Computed values

- MgGeN2 in P3m1, -2.25% biaxial strain in the (0001) plane: PBE+D3(BJ) volume 11.6 Å³/atom
- WSnCu2O6 in R-3: PET-MAD-S 1.6 (machine-learned potential) volume 10.9 Å³/atom